1. ZrSnS$_{4}$, two-dimensional (2D) nanosheet: optB88-vdW conduction band minimum below the vacuum level 6.4 eV
2. NbMo$_{2}$N$_{3}$ (space group P-3m1): MACE-MPA-0 (machine-learned potential) cell volume per atom 10 Å³/atom